DFT results

[GFN1-xTB (tight binding)] Al2In5P7 (space group R3m, #160): volume = 24.9 Å³/atom
[PET-OMAD-S (machine-learned potential)] AsGaIn2P2 (space group I-4m2, #119): volume = 24.4 Å³/atom